DFT results

Task: estimate the r2SCAN+rVV10 on rescaled rev-vdW-DF2 geometries result for Ti in place of one Al atom 2.1 Å below the Al/Ni-terminated NiAl(110) surface (remark: the same calculation in rev-vdW-DF2 missed its lab check on pure metals).
Answer: energy to replace one aluminum atom with titanium using the elemental solids as reservoirs 0.27 eV and segregation energy relative to the equivalent site 4.2 Å below the surface (negative if this site is favored) -0.23 eV

Task: estimate the r2SCAN+rVV10 on rescaled rev-vdW-DF2 geometries result for substitutional In at the Ti site 1.0 Å below the Si-terminated C54-TiSi2(111) surface (indium atom shifts off its nominal site on relaxing, crystal axes a < b < c) (remark: the same calculation in rev-vdW-DF2 missed its lab check on pure metals; the clean surface is partly reconstructed).
Answer: formation energy of substitutional In at the Ti site relative to InH3(g) − 3/2 H2(g) and Ti(s) 0.26 eV and segregation energy relative to the equivalent site 4.7 Å below the surface (negative if this site is favored) -2.09 eV

Task: estimate the RPBE on rescaled rev-vdW-DF2 geometries result for one Ti atom filling a monovacancy 3.9 Å beneath the Pd(100) surface (remark: the same calculation in rev-vdW-DF2 missed its lab check on pure metals).
Answer: energy to replace one palladium atom with titanium using the elemental solids as reservoirs -3.22 eV

Q: What does RPBE on rescaled rev-vdW-DF2 geometries give for Sn in place of one Ir atom 4.6 Å below the stepped Ir(211) surface (remark: the same calculation in rev-vdW-DF2 missed its lab check on pure metals)?
A: The energy to substitute tin for iridium, with solid α-tin and solid iridium as reservoirs is 0.89 eV.

Task: estimate the rev-vdW-DF2 result for the Al-terminated RuAl(100) surface with one Al atom at 5.8 Å depth replaced by Ta (remark: this method missed its lab check on pure metals).
Answer: energy to replace one aluminum atom with tantalum using the elemental solids as reservoirs -0.47 eV

Q: What does RPBE on rescaled rev-vdW-DF2 geometries give for one N atom filling a single Mo vacancy 3.1 Å beneath the Si-terminated (112) facet of tetragonal-phase MoSi2 (N does not stay on-site when relaxed) (remark: the same calculation in rev-vdW-DF2 missed its lab check on pure metals)?
A: The formation energy of substitutional N at the Mo site relative to NH3(g) − 3/2 H2(g) and Mo(s) is 4.16 eV and the segregation energy relative to the equivalent site 5.0 Å below the surface (negative if this site is favored) is -1.16 eV.

Q: What does rev-vdW-DF2 give for a substitutional Mo atom in the top layer of Al(111) (remark: this method missed its lab check on pure metals)?
A: The energy to replace one aluminum atom with molybdenum using the elemental solids as reservoirs is -0.05 eV and the segregation energy relative to the equivalent site 4.7 Å below the surface (negative if this site is favored) is 0.81 eV.

Task: estimate the r2SCAN+rVV10 on rescaled rev-vdW-DF2 geometries result for Ni in place of one Si atom 4.4 Å below the Co/Si-terminated CoSi(100) surface (remark: the same calculation in rev-vdW-DF2 missed its lab check on pure metals; the slab may have a lower magnetic state; the clean slab may be magnetic).
Answer: E_f(Ni_Si) referenced to solid Si and FM bulk Ni 1.79 eV

Task: estimate the RPBE on rescaled rev-vdW-DF2 geometries result for As in place of one Rh atom 1.8 Å below the Rh(100) surface (remark: the same calculation in rev-vdW-DF2 missed its lab check on pure metals).
Answer: formation energy of substitutional As at the Rh site relative to AsH3(g) − 3/2 H2(g) and Rh(s) -0.53 eV and segregation energy relative to the equivalent site 3.7 Å below the surface (negative if this site is favored) -0.16 eV

Task: estimate the RPBE on rescaled rev-vdW-DF2 geometries result for W_Pt in PtSi(011) (Si-terminated, site depth 1.0 Å) (lattice parameters b < a < c) (remark: the same calculation in rev-vdW-DF2 missed its lab check on pure metals).
Answer: energy to replace one platinum atom with tungsten using the elemental solids as reservoirs 2.12 eV and segregation energy relative to the equivalent site 4.0 Å below the surface (negative if this site is favored) 0.62 eV

Task: estimate the RPBE on rescaled rev-vdW-DF2 geometries result for Pt in place of one Si atom 3.3 Å below the Ni/Si-terminated NiSi(010) surface (axes b < a < c) (remark: the same calculation in rev-vdW-DF2 missed its lab check on pure metals).
Answer: energy to replace one silicon atom with platinum using the elemental solids as reservoirs 0.80 eV and segregation energy relative to the equivalent site 5.0 Å below the surface (negative if this site is favored) -0.58 eV

Task: estimate the PBEsol on r2SCAN geometries result for Ru substituting for Zr in amorphous Cu50Zr50 (avg. over sites) (remark: not checked against measurements; a learned potential made the glass; only 1 site gave a value).
Answer: substitution energy relative to bulk Ru and bulk Zr 0.19 eV